DFT results

Crystal, System, Functional, Remark, Enthalpy change from the free reactants at 298 K [kJ/mol]
intermediate complex in the ligand exchange WO₂Cl₂ + In(CH₃)₃ → WO₂(CH₃)Cl + In(CH₃)₂Cl in the gas phase, "S = 0, its only reacting bonds being the original W–Cl and the newly formed W–C", r2SCAN-D4//ωB97X-D3(BJ), not checked against measurements, -33.8
product complex of the gas-phase protolysis Nb((CH3)3CN)(N(CH3)2)3 + CH3OH → Nb((CH3)3CN)(N(CH3)2)2(CH3O) + HN(CH3)2, spin singlet, r2SCAN-D4//ωB97X-D3(BJ), not checked against measurements, -106.0
gas-phase adduct of Ti(OH)₂I₂ with H₂O preceding protonolysis to Ti(OH)₃I and HI, spin singlet, PBE0-D3(BJ)//ωB97X-D3(BJ), not checked against measurements, -41.3
product complex of the gas-phase protolysis RuCp2 + CH3SH → Ru(CH3S)Cp + CpH, spin singlet, r2SCAN-D4//ωB97X-D3(BJ), not checked against measurements, 55.9
the reactant complex of the gas-phase protolysis PtF6 + CH3CH(CH3)OH → Pt(CH3CH(CH3)O)F5 + HF, triplet, PW6B95-D3(BJ)//ωB97X-D3(BJ), not checked against measurements; strong spin-orbit coupling is left out, -155.2
gas-phase adduct of WO₂(NH₂)Cl with NH₃ preceding protonolysis to WO₂(NH₂)₂ and HCl, spin singlet, r2SCAN-D4//ωB97X-D3(BJ), not checked against measurements, -67.8
reactant complex of the gas-phase ligand exchange MoHCp(CO)3 + Al(CH3)3 → MoH(CH3)(CO)3 + Al(CH3)2Cp, spin singlet, ωB97M-V//ωB97X-D3(BJ), not checked against measurements, -38.9
the reactant complex of the gas-phase ligand exchange MoHCp(CO)3 + Al(CH3)3 → Mo(CH3)Cp(CO)3 + AlH(CH3)2, singlet, PW6B95-D3(BJ)//ωB97X-D3(BJ), not checked against measurements, -40.2